Calculated properties

Q: What does optB86b-vdW on r2SCAN geometries give for vacancy-assisted Bi migration in ScAl (Pm-3m, no. 221) (Al-substitutional, in a pair with V_Al, rich limits at Δμ_i = 0 or zero vacancy formation energy, whichever is reached first, without other compounds) (remark: the same calculation in r2SCAN missed its lab check; the whole cell distorts, so it may depend on the cell's size; an upper bound; diffusion in real samples may be far faster)?
A: The diffusion activation energy at the equilibrium vacancy concentration under Sc-rich conditions is 2.57 eV and the diffusion activation energy at the equilibrium vacancy concentration under Al-rich conditions is 3.52 eV.

Task: estimate the HISS result for an O vacancy with added F near the interface of amorphous Al2O3 on amorphous SiO2 (2.6 Å into the amorphous Al2O3 from interface 1) (remark: one site in one model; not checked against measurements).
Answer: binding energy with respect to atomic F (positive = exothermic binding), q = +1 → +1 6.78 eV and binding energy with respect to atomic F (positive = exothermic binding), q = 0 → 0 5.59 eV

Q: What does ωB97M-V//r2SCAN+rVV10 give for the etch reaction ZrF4(s) + 2 CF3COOH(g) → ZrF2(CF3COO)2(g) + 2 HF(g) of bulk ZrF4 (C2/c) (remark: only r2SCAN+rVV10 has a lab check's verdict)?
A: The net reaction energy per atom removed is 3.03 eV.

Task: estimate the r2SCAN result for vacancy-assisted Os migration in NbC (Fm-3m, no. 225) (occupying the C lattice site, associated with a missing C atom).
Answer: Bader charge of Os in the lowest-energy configuration -1.34 e, magnetic moment of the osmium atom in the minimum-energy configuration 0 Bohr magnetons, relaxation volume in the lowest-energy state 14.0 Å^3 and d_min(Os-Nb) in the lowest-energy configuration 2.43 Å

Q: What does PBEsol give for the band of the Si-N stretch of NH2 bonded to Si (one mode per cell) at the reacting site after the step N-H* + N-HfCl3* → (N)2HfCl2* + HCl (earlier: HfCl4 binds at N-H and loses Cl as HCl) on β-Si3N4(0001) with 6.0 NH2/nm² and 6.0 NH/nm² (in-plane cell area of 1.5 nm²) (remark: another conformer than in r2SCAN+rVV10; the product may have lower forms)?
A: The mean length of the bonds involved in the stretch is 1.704 Å.

Q: What does r2SCAN+rVV10 give for the band of the symmetric C-H stretch of CH3 bonded to O (one mode per cell) at the reacting site after the step O-H* + Hf(MeCp)2Me(OMe) → O-Hf(MeCp)Me(OMe)* + MeCpH on Q³ α-cristobalite SiO2(101) surface (4.9 SiOH nm⁻²) (in-plane cell area of 1.6 nm²) (remark: the product may have lower forms)?
A: The mean length of the bonds involved in the stretch is 1.095 Å and the interatomic force constant along the bond axis, from the Cartesian Hessian is 29.2 eV/Å².

Task: estimate the HSE06 result for Ag on Zn's site next to N on O's site in wurtzite ZnO (P63mc) (charge +2, spin 1, about Cs symmetry, nucleus: O with 4 Zn at 1.91 to 2.06 Å, 4.68 Å from the atom with the most spin).
Answer: Fermi contact hyperfine coupling a_iso of ¹⁷O 2.37 MHz, A_dip(¹⁷O) (A∥ = A_iso + 2A_dip) 0.72 MHz, atomic spin population (Voronoi partitioning) -0.008 electrons, local s-channel spin population (PAW-sphere projection) -0.001 electrons and p-projected spin magnetization within the atom's PAW sphere -0.007 electrons

Q: What does PBEsol give for an adsorbed manganese cluster of 4 atoms on the clean W-terminated WC(0001) surface (lowest-energy geometry found, no chemical reaction with the support) (remark: the same calculation in r2SCAN+rVV10 missed its lab check)?
A: The energy gain per atom on clustering of isolated adatoms (positive if clustering is favorable) is 0.33 eV, the single-atom removal energy, referenced to an isolated adatom on the surface is 0.33 eV, the per-atom atomisation energy of the adsorbed cluster into gas-phase atoms, leaving the clean slab is 3.83 eV and the ΔE of fission into supported clusters of size 2 and 2 is 0.91 eV.

Q: What does HSE06 on r2SCAN geometries give for a Ga atom (bonded to 4 O at 1.81 to 1.90 Å) in amorphous oxide with a metal composition of In:Ga:Zn = 1:2:1 (defect-free, melt-quenched sample 5) (remark: such values missed their lab check; a learned potential made the glass)?
A: The NQCC C_Q for Ga-71 is 25.7 MHz.

Q: What does r2SCAN ΔSCF give for the Se_O defect in monoclinic ZrO2 (P21/c, no. 14) (charge +2, on the O site with 3 Zr at 2.05 to 2.16 Å, atom: Se with 2 O at 1.92 to 2.28 Å and 6 Zr at 2.52 to 3.52 Å, part of the defect) (remark: such values missed their lab check, which had only other elements)?
A: The Se 3d BE shift referenced to the selenium-on-oxygen defect with charge 0 is 2.50 eV, the initial-state term of ΔE_B(Se 3d) (reference: Se on the O site, defect charge 0) is 2.50 eV and the final-state contribution to the Se 3d core-level shift relative to Se on the O site in charge state 0 is 0.00 eV.

Task: estimate the HSE06 result for the Cd_Mg defect in MgO (charge +1, spin 1/2, about D2h symmetry, nucleus: O with 5 Mg at 2.12 to 2.16 Å and 1 Cd at 2.14 Å, with the most spin, mean of 2 alike).
Answer: ¹⁷O A-tensor eigenvalue of smallest magnitude 9.42 MHz, intermediate-magnitude principal value of the ¹⁷O hyperfine tensor 9.59 MHz, principal component of A(¹⁷O) with the largest absolute value -102 MHz and core spin-polarisation contribution to A_iso(¹⁷O) 31.6 MHz

Task: estimate the PBEsol + Landauer transport result for the silicon-containing [1-10] symmetric tilt boundary Σ11(332) in bcc tungsten (W-site substitution, solute areal density 4.25 nm⁻²) (remark: the same calculation in r2SCAN missed its lab check on pure metals' clean boundaries; may not be converged).
Answer: ΔRA relative to the clean boundary -0.3 fΩ m², AR 1.24 fΩ m², average electron reflection coefficient 53.4 % and Landauer G/A 0.4300 ×10¹⁵ S/m²

Task: estimate the HSE06 result for the W_Si defect in HfSiO4 (I41/amd, no. 141).
Answer: ZPL of the conduction-band-to-defect transition (initial charge state +2) 3.82 eV, relaxation energy for electron capture in charge state +2 1.36 eV, mean energy of the phonons coupled to electron capture by a center of charge +2 89 meV, lower bound to the Huang-Rhys S factor for electron capture at a centre in charge state +2 15.3, classical CC-diagram barrier to nonradiative electron trapping by a defect of charge +2 1.12 eV and emission maximum assuming radiative electron capture by a center of charge +2 2.46 eV

Q: What does transition-state theory with Eckart tunneling on ωB97M-V//ωB97X-D3(BJ) give for the gas-phase protolysis Ni(CH2CHCH2)Cp + CH3CH2OH → Ni(CH2CHCH2)(CH3CH2O) + CpH (remark: this method missed its lab check on rates)?
A: The log₁₀ of the rate coefficient in cm³ molecule⁻¹ s⁻¹ at 100 °C in the high-pressure limit is -27.3, the log₁₀ of the rate coefficient in cm³ molecule⁻¹ s⁻¹ at 200 °C in the high-pressure limit is -24.2, the log₁₀ of the rate coefficient in cm³ molecule⁻¹ s⁻¹ at 300 °C in the high-pressure limit is -22.5 and the log₁₀ of the rate coefficient in cm³ molecule⁻¹ s⁻¹ at 400 °C in the high-pressure limit is -21.3.

Task: estimate the HSE06 on r2SCAN geometries result for an extra W atom in amorphous HfO2 (charge 0, mean over cells' lowest sites) (remark: not checked against measurements; a learned potential made the glass; the glass settled further in some cells).
Answer: formation energy with μ_W set to the energy of an isolated W atom -3.09 eV

Q: What does ωB97X-D3(BJ) give for the gas-phase protolysis MnCp2 + CH3C(O)OH → Mn(CH3C(O)O)Cp + CpH (remark: a ground state's spin is unsure)?
A: The Mn–C interatomic distance for the bond that reacts in the first reactant is 2.39 Å, the MBO of the reacting Mn–C bond in reactant 1 is 1.41 and the Hirshfeld partial charge on the Mn atom of the first reactant is 0.37 e.

Q: What does r2SCAN on HSE06 geometries give for the H_i–v_Y center in cubic Y2O3 (Ia-3, no. 206) (charge -1, spin 1/2, on the Y site with 6 O at a mean 2.28 Å, about C1 symmetry, nucleus: O with 3 Y at 2.29 to 2.39 Å, with the most spin) (remark: this charge is never the stable one; in a test radical the isotropic part was over 25% off the all-electron value)?
A: The Fermi contact hyperfine coupling a_iso of ¹⁷O is -87.2 MHz and the A_dip(¹⁷O) (A∥ = A_iso + 2A_dip) is -115 MHz.

Q: What does LAK ΔSCF on r2SCAN geometries give for an O atom (neighbours Zn at 1.92 Å (which has 4 O), Zn at 2.00 Å (4 O), Zn at 2.16 Å (4 O), In at 2.16 Å (5 O); 2.33 Å from the defect) at an O vacancy holding one H (charge +1; as H on metal; the missing O was bonded to 3 In and 1 Zn; nearest metals In at 2.0 Å, Zn at 2.3 Å, In at 2.4 Å, In at 2.5 Å and Zn at 2.8 Å) in amorphous oxide with a metal composition of In:Ga:Zn = 2:1:3 (remark: not checked against measurements; a learned potential made the glass; without the cell's charged background, about 0.2 eV higher per unit of positive charge)?
A: The ΔBE(O 1s) relative to the O mean in the defect-free film is -0.36 eV.

Q: What does DD-r2SCAN give for the Pt_Si–Ga_Si center in Si (lowest formation energy configuration for each q)?
A: The (+1/0) thermodynamic transition level above the valence band edge is 0.43 eV, the pressure coefficient of ε(+1/0) − E_V is 1 meV/GPa and the rate of change with pressure of E_C − E_T for the (+1/0) level is -18 meV/GPa.

Q: What does HSE06 give for F on O's site next to Ti on Hf's site in HfZrO4 (Pc) (polar orthorhombic phase, Hf and Zr in alternate (001) planes, charge +2, spin 1/2, on the O site with 1 Hf and 2 Zr at a mean 2.11 Å, about C1 symmetry, nucleus: O with 1 Ti at 1.88 Å, 1 Zr at 2.28 Å and 1 Hf at 2.53 Å, 2.22 Å from the atom with the most spin)?
A: The Fermi contact hyperfine coupling a_iso of ¹⁷O is -51.7 MHz, the A_dip(¹⁷O) (A∥ = A_iso + 2A_dip) is -63.6 MHz, the e²qQ/h for ¹⁷O is -5.62 MHz, the η_Q is 0.53, the atomic spin population (Voronoi partitioning) is 0.400 electrons and the local s-channel spin population (PAW-sphere projection) is 0.009 electrons.

Q: What does transition-state theory on HSE06-D3(BJ)//r2SCAN+rVV10 give for the reaction O-H* + InMe3 → O-InMe2* + CH4 (first ligand exchange) on m-HfO2(-111) carrying 2.3 terminal OH/nm², 2.3 bridging OH/nm² and 2.3 H2O/nm² (A = 1.31 nm² per surface cell) (remark: r2SCAN+rVV10 missed its lab check on barriers)?
A: The lg(r/s⁻¹) per free surface site, gas → TS, 1 Torr, 300 °C is 3.9 and the lg(r/s⁻¹) per free surface site, gas → TS, 1 Torr, 400 °C is 3.3.

Task: estimate the optB88-vdW on rev-vdW-DF2 geometries result for an ordered monolayer of the phosphonic acid C18H39O3P (R-PO(OH)2 → RPO3H* + ½ H2, R = octadecyl) on pristine Ta-terminated θ-TaN (0001) surface (3.84 molecules per square nanometre, with 2 in the computational cell) (remark: this kind of calculation missed its lab check; such changes were mostly too negative; noisy by about 0.05 eV; a head's P has sunk onto the metal, so it's no plain phosphonate; a packing that reacted further is lower, so the layer may not last; a proton has passed between the heads, so the equation gives their average form).
Answer: work function shift ΔΦ on coating -2.10 eV

Task: estimate the ωB97X-D3(BJ) result for gaseous PtCl2(cod)⁻ (doublet, anion of: dichloro(1,5-cyclooctadiene)platinum).
Answer: Hirshfeld atomic charge of Pt 0.37 e, Hirshfeld charge per Cl atom -0.48 e, Hirshfeld charge of 1,5-cyclooctadiene (cod) -0.40 e, spin population (Hirshfeld) of the platinum atom 0.49, integrated spin density on each Cl atom (Hirshfeld partitioning) 0.07 and Hirshfeld spin population on the 1,5-cyclooctadiene ligand 0.38

Task: estimate the r2SCAN ΔSCF result for an added O atom (bonded to 5 Ti at 2.08 to 2.24 Å; in the electrode's outer plane against the amorphous HfO2) at O on N's site (in the electrode's outer plane against the amorphous HfO2) in a stack of amorphous HfO2 and amorphous SiO2 between TiN(001) electrodes with 1.7 more O per nm² (remark: atoms' shifts narrowly missed their lab check; one small model of the interface; the stack has a lower, rebuilt form; the shift's zero is unsure by a few tenths of an eV).
Answer: E_B(O 1s) − ⟨E_B⟩(O 1s in defect-free amorphous HfO2, 3–5.5 Å from the metal) -0.60 eV

Q: What does optB86b-vdW give for a bilayer of WSiGeN4 (N-Si-N-W-N-Ge-N from the bottom) on MoSi2N4 in AbBcBbA CaAbAaC stacking (sites labeled bottom to top, uppercase for anions and lowercase for cations, strained to the same lattice parameter) (remark: not checked against measurements)?
A: The energy vs. the AbBcBbA BcCaCcB stacking is -0.03 meV per unit cell, the interlayer separation measured between the facing planes of atoms is 2.985 Å, the out-of-plane potential difference (top minus bottom, in vacuum) is -696.8 mV, the frequency of the shearing vibration between rigid layers is 16.4 cm^-1 and the rigid-layer compressional mode frequency is 29.6 cm^-1.

Task: estimate the PBEsol + defect scattering theory result for Sb on Si's site near Si on Co's site in CoSi2 (Fm-3m, no. 225) (remark: not checked against measurements; probably only metastable against splitting into two defects).
Answer: Δρ_0/c in the dilute limit 8.78 μΩ cm per at.%

Task: estimate the rev-vdW-DF2 result for the band of the bend of OH bonded to two Zn (the higher in wavenumber of 2 such; one mode per cell) at the reacting site after the step O-H* + Si(OEt)4 → O-Si(OEt)3* + EtOH on OH-terminated amorphous InGaZnO4 (6.9 OH nm⁻²) (in-plane cell area of 1.2 nm²) (remark: not checked against measurements; one small patch, and a learned potential made the glass; the product may have lower forms).
Answer: absolute IR intensity A per cell (E-field perpendicular to the surface) 0.4 km/mol

Q: What does HSE06 on r2SCAN geometries give for InGaZnO4:Re (R3m, 11.1% substitution on the In site, [Re] = 1.4×10²¹ cm⁻³) (Ga and Zn on separate crystal planes, periodically arranged neutral dopants, cell fixed to the undoped r2SCAN one, spin-orbit interaction omitted) (remark: not checked against measurements; one dopant per cell can't show mixed charge states)?
A: The ratio of free-electron concentration to dopant concentration is 1.

Q: What does RPBE give for Al grain-boundary diffusion in fcc Rh along the Σ5 (310)[001] symmetric tilt boundary (remark: the same calculation in r2SCAN missed its lab check)?
A: The E_m of the Al–vacancy complex on Rh sites, ∥ [001] is 0.82 eV, the E_m of the Al–vacancy complex on Rh sites, ∥ [1-30] is 0.83 eV and the E_m(Al_i) along [1-30], interstitial or interstitialcy is 1.85 eV.

Q: What does CCSD(T) with measured sublimation enthalpies and rev-vdW-DF2's formation energy of the solid give for the reaction 2 [AlH(CH3)2]2(g) + 1/3 [CuI]3(g) → CuAl(s) + 2 Al(CH3)3(g) + Al(CH3)2I(g) + 2 H2(g)?
A: The reaction enthalpy at 298 K is 0.20 eV.

Q: What does r2SCAN on HSE06 geometries give for the Mg_Al defect in theta-Al2O3 (charge +1, spin 1, on the Al site with 6 O at a mean 1.93 Å, about Cs symmetry, nucleus: O with 3 Al at 1.77 to 1.90 Å, 3.06 Å from the atom with the most spin) (remark: in a test radical the isotropic part was over 25% off the all-electron value)?
A: The Fermi contact hyperfine coupling a_iso of ¹⁷O is -3.60 MHz and the A_dip(¹⁷O) (A∥ = A_iso + 2A_dip) is -3.87 MHz.

Q: What does ωB97M-V/SMD//B3LYP-D4 give for the aqueous cleavage of the Si-H bond of SiF3-H by NH2O⁻ (3 further explicit waters, etchant at 1 mol/L, associative path) (remark: this method missed its lab check; no saddle was found, so a constrained structure stands in for it)?
A: The TS1 electronic energy relative to the free reactants (Si-O bond forms) is -2.9 kJ mol⁻¹.